| compound | symmetry | theory | result | observed |
|---|---|---|---|---|
| rutile-type ZrO2 | No. 136 | PET-MAD-S 1.6 (machine-learned potential) | elastic constant C44 95.25 GPa | - |
| SrPbTi2O6 | I4mm | SevenNet-0 (machine-learned potential) | elastic constant C44 59.61 GPa; Poisson's ratio (Hill average) 0.241; longitudinal speed of sound in a polycrystal 4.403 km/s; transverse speed of sound in a polycrystal 2.571 km/s; elastic Debye temperature 361.5 K | - |
| B2 YAu | - | PBEsol | elastic constant C44 37.76 GPa; melting point 1792 K; Poisson's ratio (Hill average) 0.335; longitudinal speed of sound in a polycrystal 3.670 km/s; transverse speed of sound in a polycrystal 1.830 km/s; elastic Debye temperature 216.9 K | melting point 1873 K (B2) |
| Ge2SSe | P4/mmm | PET-OMat-S (machine-learned potential) | elastic constant C44 20.92 GPa; Poisson's ratio (Hill average) 0.286; longitudinal speed of sound in a polycrystal 4.812 km/s; transverse speed of sound in a polycrystal 2.635 km/s; elastic Debye temperature 314.5 K | - |